ordered ZnS0.75Te0.25 [P3m1, no. 156]
functional: GGA-PBEsol
volume: 21.2 Å³ per atom

Ta3Nb5AlGaGe2 [P1]
functional: r²SCAN
volume: 17.0 Å³ per atom

AgInMnTe3 [P1, no. 1]
functional: PET-OMat-S (machine-learned potential)
volume: 33.8 Å³ per atom

LiAgGa2S4 [I-42m]
functional: r²SCAN
volume: 20.6 Å³ per atom

CoMg2Sc2 [I4/mmm, no. 139]
functional: HSE
volume: 20.7 Å³ per atom

BiGa2Rh4SbTa4 [I-4, no. 82]
functional: PET-MAD-S 1.6 (machine-learned potential)
volume: 18.7 Å³ per atom

RuTa3W2 [P4/mmm, no. 123]
functional: r²SCAN
volume: 16.5 Å³ per atom

Al4NiRu3 [Pmmm, no. 47]
functional: OFR2
volume: 12.9 Å³ per atom